Calculated properties

low-k organosilicate glass (SiCOH) with a 2:3 CH3:Si ratio (Si27C18O45H54 supercell), reaction Si-CH3 + HBr → Si-Br + CH4 of one molecule with one Si-CH3 bond, at one 1.85 Å bond picked for a low product, with the attacked Si bonded to 3 O and 1 C, and the leaving C to 3 H and 1 Si at angles of 111°, 111° and 111° to the bond, in the product; r2SCAN+rVV10 (remark: the glass is a bond-switching model); q_Bader(attacked Si): 3.16 e; Bader charge q of the Br from the incoming molecule: -0.72 e
rhombohedral germanium telluride, Ti_i; DD-RSH-CAM (remark: a lower state may be missing; this method missed its lab check); most positive stable charge state: 2 e; lower end of the stable charge-state range: 0.00 e